Calculated properties

* HfSn3O8 (P2): DD-RSH-CAM with spin-orbit coupling computed Eg 5.40 eV
* Sr2Al3O6 (I-43m): r²SCAN shear elastic modulus 33 GPa, elastic modulus (E) 74 GPa
* Cs2Hf7O15 (C2/m): r²SCAN V/N 17.9 A^3/atom
* La6Ga2Ge (P-62m): r²SCAN magnetic moment 0.43 μ_B/atom
* BaEr2Se4 (Pnma): HSE06 (remark: 4f levels left out) computed Eg 2.10 eV
* ThIr (Cmcm): r²SCAN current spin polarization P (majority minus minority) 0.00 %, lowest Drude plasma frequency in any crystal direction 4.86 eV, highest Drude plasma frequency along any direction 6.12 eV, ρλ 11.5 10⁻¹⁶ Ω m², ρ0λ along the optimal transport axis 9.5 10⁻¹⁶ Ω m², resistivity–mean free path product along the least favorable axis 14.8 10⁻¹⁶ Ω m²
* Fe7Ga (I4/mmm): r²SCAN magnetic moment 2.22 μ_B/atom
* MgCd2ZnO4 (Imma), N on O's site: r2SCAN, against HSE06's band edges position of the defect's donor level below E_CBM 0.99 eV, depth of the defect's deepest level from the nearer band edge 0.93 eV, dopant acceptor ionization energy EA − EV 1.33 eV
* Zr7Sn2N6 (P-3m1): r²SCAN enthalpy of formation -1.58 eV atom⁻¹
* LiMg7B16 (P6/mmm): r²SCAN V/N 9.5 A^3/atom
* CaLa2Y2W2O12 (C2/m), (10-1) surface: r²SCAN surface energy γ 1.14 J m⁻²
* Th8FeCo6NiSb8 (F-43m): r2SCAN+rVV10 (remark: the magnetic order is undecided) magnetic moment 0.00 μ_B/atom
* YScNi2 (Amm2): r²SCAN enthalpy of formation -0.38 eV atom⁻¹
* Pt2ZrAl (20-21) (P63/mmc): PBEsol surface energy γ 2.22 J m⁻²
* L12 Mg3In: r²SCAN enthalpy of formation -0.11 eV atom⁻¹
* Sc4ON3 (P4/mmm): r²SCAN shear elastic modulus 161 GPa, elastic modulus (E) 384 GPa
* W2Pd (C2/m): r²SCAN enthalpy of formation 0.03 eV atom⁻¹
* GaSb2SeS3Cl (P21/m): G0W0 with spin-orbit coupling computed Eg 2.42 eV
* B82-Zr2Al (21-30): r²SCAN vacuum work function 3.84 eV
* In4Sn3Ta3S20 (Pm): r²SCAN V/N 24.1 A^3/atom
* Ag3As2O6 (P63/mcm): r²SCAN enthalpy of formation -0.81 eV atom⁻¹
* KBa3ZnTa3N8 (P21/c): r²SCAN magnetic moment 0.00 μ_B/atom
* Ta7Te4Se9 (R3): r2SCAN+rVV10 magnetic moment 0.00 μ_B/atom
* Rh3ZnGeTe (P4/nmm): r²SCAN computed Eg 0.00 eV
* Mg4Ga6Se13 (I-43m): r2SCAN+rVV10 enthalpy of formation -0.83 eV atom⁻¹
* ZrOSe (P213): r²SCAN ion-clamped dielectric constant (r²SCAN) 8.25
* lutetium scandate (10-10) (P63cm): r²SCAN surface energy γ 1.37 J m⁻²
* Pd7Se4 (P21212): r²SCAN bulk elastic modulus 120 GPa
* Na6SrCaBi2O10 (C2): r2SCAN+rVV10 V/N 13.2 A^3/atom
* Cu2Al (P6122): r²SCAN D_calc 6.93 g/cc, energy relative to the most stable decomposition products 15 meV/atom, cohesion energy 4.01 eV atom⁻¹, DOS(EF) 0.27 per eV per atom
* La12Cu11CoO36 (P-1): HSE06 enthalpy of formation -2.04 eV atom⁻¹
* Nb5Ga2Al15 (Cmmm): r²SCAN D_calc 4.81 g/cc, energy relative to the most stable decomposition products 58 meV/atom, cohesion energy 4.55 eV atom⁻¹, DOS(EF) 0.33 per eV per atom